Computed values

Calculations on Bi4P3Cl3 (Cm) with DFT (LDA) (remark: doubtful: it includes the strain energy of another functional's geometry) yield a formation energy of -0.27 eV/atom.